First-principles data

According to r2SCAN, the (110) surface of RbCuHfS3 (space group Cmcm) has a γ_surf of 0.54 J m-2. According to r2SCAN, Hf5Fe2Cu (space group P4/mmm) has a largest local moment of 1.03 μ_B, a net magnetization of 0.00 T, a magnitude of the spin polarization at the Fermi level of 0.00 % and an energy advantage of parallel spin alignment over the best alternative arrangement of -16 meV per magnetic atom. According to r2SCAN, Si3S4 (space group P2_12_12_1) has a theoretical band gap of 3.03 eV. According to r2SCAN, NiPt (space group I4_1/amd) has a shear modulus of 77 GPa and a tensile modulus of 209 GPa.